Calculated properties

Crystal; Symmetry; System; Method; Remark; Highest optical phonon frequency at Γ [cm^-1]
tetragonal RuPt; P4/mmm, #123; +2.25% shear deformation between [100] and [001]; PBEsol; without LO-TO splitting; 216